MS2 predicts that cubic aluminum orthovanadate (space group F4̄3m) has an E_form of -2.6 eV per atom. r²SCAN+D3(BJ) predicts that Hf3S4Se2 (space group P31m) has an E_form of -1.8 eV per atom.